DFT results

compound & symmetry & system & theory & density of electronic states g(E) within roughly 0.4 eV on either side of the Fermi level [states/eV per atom] \\
\hline
Y5Te & No. 123 & point defect Br_Te, 1 of 4 replaced & r2SCAN+D3(BJ)-ATM & 1.258 \\